Simulation summary

compound, space group, case, method, remark, result
BaSrZr2O6, Pmm2, -1% uniaxial strain along [010], DFT (PBEsol), doubtful, m_h* (harmonic average over directions) 1.369 m_0
GeO₂Pb, P4mm, -, rev-vdW-DF2, -, m_h* (harmonic average over directions) 1.161 m_0; Voigt–Reuss–Hill shear modulus 19.60 GPa; E_Hill 50.94 GPa; single-crystal elastic constant C11 86.57 GPa; single-crystal elastic constant C12 82.36 GPa
CdZn3S4, P3m1, +2.25% shear strain between [0001] and [11-20], DFT (PBE), -, m_h* (harmonic average over directions) 0.482 m_0; elastic strain energy 0.778 meV atom⁻¹; shear stress τ 0.518 GPa
Al₂B₄N₃P₃, Amm2, -, r²SCAN+rVV10, -, m_h* (harmonic average over directions) 0.622 m_0
Hf₂LuNbO₈, Cmm2, -, DFT (PBE), -, m_h* (harmonic average over directions) 2.453 m_0
GeN₈PbSi₃Sn, Pm, -, DFT (PBE), doubtful, m_h* (harmonic average over directions) 1.735 m_0
HfSe₄Zr, -, nanosheet, DFT (PBEsol), -, m_h* (harmonic average over directions) 0.161 m_0
HfMgO₇Si₂, C2, (010) in-plane biaxial strain of +1.2%, r²SCAN+D3(BJ)-ATM, doubtful, m_h* (harmonic average over directions) 2.493 m_0